Calculated properties

Calculations on C22H24O4 (space group P-1) with r2SCAN+rVV10 (remark: doubtful: the cell isn't fully relaxed) yield a hole eff. mass (directional harmonic avg.) of 6.815 m0.
Calculations on Mg2Pb3S3Se2 (space group Imm2) with r2SCAN+D3(BJ) yield a hole eff. mass (directional harmonic avg.) of 0.262 m0.
With SOGGA, we obtain for C6H8Br2N2Ni (space group P2/c) (remark: doubtful) a hole eff. mass (directional harmonic avg.) of 2.741 m0.
With TM, we obtain for Li3SbO4 (space group I4/mmm) (on the lattice of Li3UO4) (remark: doubtful) a hole eff. mass (directional harmonic avg.) of 1.940 m0.